Computed values

Calculations on a surface O atom (bonded to H and 2 Al, and to Ti of the adsorbate; donating 2 H bonds to O; level with the adsorbate-free surface's top heavy atom; one of 3 alike) beside intact adsorbed TiCl4 on hydroxylated α-Al₂O₃(0001) surface with 15.3 bridging OH groups per nm² (at a coverage of 0.73/nm²) with r2SCAN on r2SCAN+rVV10 geometries yield a Bader charge on O in the ground state of -1.46 e, a Bader charge on core-ionised O, counting the hole's positive charge of -0.97 e and a highest minus lowest initial-state O 1s core-level shift (CLS) among like atoms of 0.34 eV.
With r2SCAN on r2SCAN+rVV10 geometries, we obtain for an O atom (in CHO2; bonded to C, and to Ta of the surface; one of 2 alike) of reacted HCOOH (split into CHO2 (on Ta) and H (on N)) on clean (100) facet of the cubic polymorph of TaN (distorted structure) (at a coverage of 0.65/nm²) (remark: the thin slab distorts; the surface is metastable, as it has a lower form; other products may be lower) a Bader charge on O in the ground state of -1.24 e, a Bader charge on core-ionised O, counting the hole's positive charge of -0.76 e and a screening electrons gained by the adsorbate with the core hole (Bader count, which overstates charge transfer) of 0.70.
With r2SCAN on r2SCAN+rVV10 geometries, we obtain for an O atom (in OH; bonded to H, and to Ti of the surface; one of 2 alike) of reacted H2O2 (split into 2 × OH (on Ti)) on TiN(111), with a full layer of O in the places of the next N, and H on one O in three (coverage 1.08 per nm²) (remark: an idealized termination; other products may be lower) a Bader charge on O in the ground state of -1.24 e, a Bader charge on core-ionised O, counting the hole's positive charge of -0.81 e, a screening electrons gained by the adsorbate with the core hole (Bader count, which overstates charge transfer) of 0.54 and a highest minus lowest initial-state O 1s core-level shift (CLS) among like atoms of 0.28 eV.
Calculations on a surface O atom (bonded to H and Si, and to Al of the adsorbate; donating an H bond to O; 0.1 Å below the adsorbate-free surface's top heavy atom) beside the adsorbed product of the step O-H* + AlEt3 → O-AlEt2* + C2H6 on (101)-oriented α-cristobalite SiO₂ with a single-silanol surface concentration of 4.9 × 10¹⁴ cm⁻² (at a coverage of 0.61/nm²) with r2SCAN on r2SCAN+rVV10 geometries (remark: the product may have lower forms) yield a Bader charge on O in the ground state of -1.53 e and a Bader charge on core-ionised O, counting the hole's positive charge of -0.94 e.
Calculations on a N-on-O substitution in hafnon (hafnium silicate) (charge -1, atom: O with 1 Si at 1.64 Å and 2 Hf at 2.06 to 2.30 Å, 2.5 Å from the defect) with DFT-r2SCAN yield a ground-state Bader charge of O of -1.48 e and a Δq_Bader(O) relative to the pristine bulk of 0.00 e.
With r2SCAN on r2SCAN+rVV10 geometries, we obtain for an O atom (in C6O6W; bonded to C; 5.4 Å above the adsorbate-free surface's top heavy atom) of reacted W(CO)6 (inserted into a surface Si-N bond) on amorphous Si₃N₄ with NH₂ and NH surface densities of 4.3 and 4.3 nm⁻², respectively (at a coverage of 0.86/nm²) (remark: one small patch, and a learned potential made the glass; the surface is metastable, as it has a lower form; other products may be lower) a Bader charge on O in the ground state of -1.15 e, a Bader charge on core-ionised O, counting the hole's positive charge of -0.68 e and a screening electrons gained by the adsorbate with the core hole (Bader count, which overstates charge transfer) of 0.16.
With r2SCAN on r2SCAN+rVV10 geometries, we obtain for an O atom (bonded to C; O-C 1.14 Å) of intact adsorbed W(CO)6 on bare C54-phase TiSi₂(001) (at a coverage of 0.64/nm²) (remark: the thin slab distorts; the surface is metastable, as it has a lower form; at best metastable, as a reacted form is lower; a charge-transfer final state, so the main line may lie higher) a Bader charge on core-ionised O, counting the hole's positive charge of -0.72 e and a screening electrons gained by the adsorbate with the core hole (Bader count, which overstates charge transfer) of 0.80.
With DFT-r2SCAN, we obtain for a P-on-O substitution in bixbyite indium oxide [Ia3̄, cubic] (charge state +1) an atoms-in-molecules (AIM) charge of one oxygen atom 4.4 Å from the defect's center of -1.27 e.
With r2SCAN on r2SCAN+rVV10 geometries, we obtain for an O atom (bonded to H and C, and to Ni of the surface) of intact adsorbed acetic acid on clean NiSi(010) (Pnma setting, b the shortest axis) (at a coverage of 0.89/nm²) (remark: the thin slab distorts; the surface is metastable, as it has a lower form; at best metastable, as a reacted form is lower) a Bader charge on O in the ground state of -1.16 e, a Bader charge on core-ionised O, counting the hole's positive charge of -0.77 e and a screening electrons gained by the adsorbate with the core hole (Bader count, which overstates charge transfer) of 0.45.
Calculations on a surface O atom (bonded to Hf, and to Si of the adsorbate; accepting an H bond from O; 1.1 Å below the adsorbate-free surface's top heavy atom) beside reacted SiCl4 (split into Cl3Si (on O) and Cl (on Hf)) on amorphous HfO₂ bearing 6.7 OH groups per square nanometer (at a coverage of 0.84/nm²) with r2SCAN on r2SCAN+rVV10 geometries (remark: one small patch, and a learned potential made the glass; other products may be lower) yield a Bader charge on O in the ground state of -1.50 e and a Bader charge on core-ionised O, counting the hole's positive charge of -0.87 e.
With r2SCAN on r2SCAN+rVV10 geometries, we obtain for an O atom (bonded to C, and to Zr of the surface; accepting an H bond from O) of intact adsorbed hexafluoroacetylacetone (enol) on bare m-ZrO₂(1̄11) surface (at a coverage of 0.75/nm²) (remark: at best metastable, as a reacted form is lower) a Bader charge on O in the ground state of -1.26 e, a Bader charge on core-ionised O, counting the hole's positive charge of -0.74 e and a screening electrons gained by the adsorbate with the core hole (Bader count, which overstates charge transfer) of 0.24.
With DFT-r2SCAN, we obtain for a Zn–Nb defect pair (Zn_Sn–Nb_Sn) in rutile tin dioxide (charge -1, atom: O with 1 Nb at 1.87 Å, 1 Sn at 2.05 Å and 1 Zn at 2.32 Å, 1.9 Å from the defect) a ground-state Bader charge of O of -1.18 e and a Δq_Bader(O) relative to the pristine bulk of 0.11 e.
With r2SCAN on r2SCAN+rVV10 geometries, we obtain for an O atom (in C2HF3O2; bonded to H and C) of reacted CF3COOH (inserted into a surface Si-Si bond) on chlorine-passivated Si(100)-2×1 surface with a single Cl on every dimer atom (at a coverage of 0.85/nm²) (remark: other products may be lower) a Bader charge on O in the ground state of -1.22 e, a Bader charge on core-ionised O, counting the hole's positive charge of -0.76 e and a screening electrons gained by the adsorbate with the core hole (Bader count, which overstates charge transfer) of 0.26.
With DFT-r2SCAN, we obtain for a Se-on-O substitution in zincite (zinc oxide) (charge +2, atom: O with 1 Se at 1.94 Å and 3 Zn at 2.02 to 2.12 Å, 1.9 Å from the defect) a ground-state Bader charge of O of -1.08 e and a Δq_Bader(O) relative to the pristine bulk of 0.19 e.
Calculations on an O atom (in ClMoO2; bonded to Mo, and to Al of the surface) of reacted MoO2Cl2 (split into ClMoO2 (on Al and N) and Cl (on Al)) on pristine AlN(101̄0) (at a coverage of 1.08/nm²) with r2SCAN on r2SCAN+rVV10 geometries (remark: other products may be lower) yield a Bader charge on O in the ground state of -1.22 e, a Bader charge on core-ionised O, counting the hole's positive charge of -0.77 e and a screening electrons gained by the adsorbate with the core hole (Bader count, which overstates charge transfer) of 0.41.
With DFT-r2SCAN, we obtain for O bound to the Si vacancy in trimolybdenum silicide (Mo₃Si) [Pm3̄n, cubic] (O-Mo coordination number 4, one Mo leaves its site to form the antisite Mo_Si) an O Bader charge of -1.15 e and a QTAIM atomic basin volume of O of 9.2 Å^3.
Calculations on Oᵢ diffusion in iridium monosilicide (IrSi) [Pnma, orthorhombic] (at the highest saddle for diffusion along [010], O next to 3 Si and 1 Ir, host Si displaced off the lattice sites) with DFT-r2SCAN yield an O Bader charge of -1.60 e and a QTAIM atomic basin volume of O of 9.8 Å^3.
Calculations on an O atom (in ClMoO2; bonded to Mo, and to Y of the surface; one of 2 alike) of the adsorbed product of the step O-H* + MoO2Cl2 → O-MoO2Cl* + HCl on hydroxylated bixbyite Y2O3(111), with 3.1 bridging OH per nm² (coverage 0.52 per nm²) with r2SCAN on r2SCAN+rVV10 geometries (remark: the product may have lower forms; less sure, as electrons probably drifted into a level that the hole pulls down) yield a Bader charge on core-ionised O, counting the hole's positive charge of -0.63 e and a screening electrons gained by the adsorbate with the core hole (Bader count, which overstates charge transfer) of 0.38.
With DFT-r2SCAN, we obtain for a H–S defect pair (Hᵢ–S_O) in monoclinic gallium oxide (q = +1, 3-fold coordinated O site, host O–Ga bond lengths 1.84–1.94 Å) an atoms-in-molecules (AIM) charge of one oxygen atom 2.8 Å from the defect's center of -1.29 e, an atoms-in-molecules (AIM) charge of one gallium atom 3.0 Å from the defect's center of 1.90 e, an atoms-in-molecules (AIM) charge of one gallium atom 3.3 Å from the defect's center of 1.91 e, an atoms-in-molecules (AIM) charge of one oxygen atom 3.3 Å from the defect's center of -1.31 e, an atoms-in-molecules (AIM) charge of one oxygen atom 3.5 Å from the defect's center of -1.30 e and an atoms-in-molecules (AIM) charge of one gallium atom 3.6 Å from the defect's center of 2.00 e.
Calculations on a P-on-O substitution in IGZO (InGaZnO₄) [P2/m, monoclinic] (row-type Ga/Zn order, net charge +1, at the O position 1.90 Å from 2 Ga and between 1.99 and 2.34 Å from 2 Zn) with DFT-r2SCAN yield an atoms-in-molecules (AIM) charge of one oxygen atom 4.8 Å from the defect's center of -1.26 e.
With r2SCAN on r2SCAN+rVV10 geometries, we obtain for a surface O atom (bonded to H and 3 La; 0.4 Å above the adsorbate-free surface's top heavy atom) beside reacted acetic acid (split into C2H3O2 (on La) and H (on O)) on bare hexagonal La2O3(0001) (coverage 0.83 per nm²) (remark: other products may be lower; a little less sure, as it converged slowly) a Bader charge on core-ionised O, counting the hole's positive charge of -0.84 e.
With r2SCAN on r2SCAN+rVV10 geometries, we obtain for an O atom (bonded to C, and to 2 W of the surface) of intact adsorbed MeCHO on bare W(110) slab (at a coverage of 0.88/nm²) a Bader charge on O in the ground state of -1.13 e, a Bader charge on core-ionised O, counting the hole's positive charge of -0.74 e and a screening electrons gained by the adsorbate with the core hole (Bader count, which overstates charge transfer) of 0.62.
With r2SCAN on r2SCAN+rVV10 geometries, we obtain for a surface O atom (bonded to H and 3 Mg, and to Al of the adsorbate; 0.2 Å above the adsorbate-free surface's top heavy atom; one of 3 alike) beside intact adsorbed AlCl3 on (111) facet of MgO, hydroxylated to 13.1 bridging OH per nm² (at a coverage of 1.09/nm²) a Bader charge on O in the ground state of -1.53 e and a Bader charge on core-ionised O, counting the hole's positive charge of -0.94 e.
With DFT-r2SCAN, we obtain for Mg on Hf's site next to interstitial H in HfZrO4 [Pc] (polar orthorhombic phase, Hf and Zr in alternate (001) planes, charge -1, atom: O with 2 Zr at 2.08 to 2.21 Å, 1 Hf at 2.16 Å and 1 Mg at 2.16 Å, 2.2 Å from the defect) a ground-state Bader charge of O of -1.38 e and a Δq_Bader(O) relative to the pristine bulk of -0.04 e.